Calculated properties

Task: estimate the DFT (r2SCAN) result for a (10-10) slab of Pt3CuAg2 (space group P-3m1, #164) (outermost layer PtAg, subsurface PtCu).
Answer: surface energy 1.64 J/m2

Task: estimate the DFT (r2SCAN) result for a (110) slab of CaGa (space group Cmcm, #63) (outermost layer Ca, subsurface Ga).
Answer: surface energy 0.80 J/m2

Q: What does r2SCAN+rVV10 give for a (0001) slab of TeSe2 (space group R-3m, #166) (outermost layer Se, subsurface Te)?
A: The surface energy is 0.16 J/m2.

Q: What does r2SCAN+rVV10 give for a (1-10) slab of C7H12Li2O11S (space group P-1, #2) (outermost layer Li, subsurface O and H)?
A: The surface energy is 0.31 J/m2.

Q: What does DFT (r2SCAN) give for a (001) slab of ScHf2Zr3N6 (space group C2/m, #12) (outermost layer half a layer of ScHf2, subsurface 3 N)?
A: The surface energy is 2.89 J/m2.

Q: What does DFT (r2SCAN) give for a (100) slab of Ca3Al2N4 (space group P21/c, #14) (outermost layer Ca, subsurface N)?
A: The surface energy is 1.14 J/m2.

Task: estimate the DFT (r2SCAN) result for the (110) surface of diamond cubic Si (space group Fd-3m) (ending in Si over Si).
Answer: surface energy 1.73 J/m2
Measurements on it find a surface energy of 1.81 J/m² (single crystal, (110) face, double cantilever beam).

Task: estimate the DFT (r2SCAN) result for a (100) slab of Hf2N (dihafnium nitride) (space group Pnnm, #58) (outermost layer half a layer of N, subsurface Hf).
Answer: surface energy 2.53 J/m2

Task: estimate the DFT (r2SCAN) result for a (010) slab of CsHSO4 (cesium bisulfate) (space group P21/c, #14) (outermost layer H, subsurface half a layer of O, O and CsS).
Answer: surface energy 0.22 J/m2

Q: What does DFT (r2SCAN) give for a (001) slab of Zr3IrS (space group Cmcm, #63) (outermost layer half a layer of S, subsurface Zr)?
A: The surface energy is 1.66 J/m2.

Q: What does r2SCAN+U give for a (110) slab of Zn2WO4 (space group C2/c, #15) (outermost layer Zn, subsurface O)?
A: The surface energy is 0.65 J/m2.

Task: estimate the r2SCAN+rVV10 result for a (10-11) slab of Th5Bi3 (space group P63/mcm, #193) (outermost layer half a layer of Th, subsurface Bi, Th, ThBi, Th, Bi, 2 Th and Bi).
Answer: surface energy 1.15 J/m2